First-principles data

We ran DFT (r2SCAN) on Rh2ZnSi [Fm-3m] and found that its calculated band gap is 0.0 eV.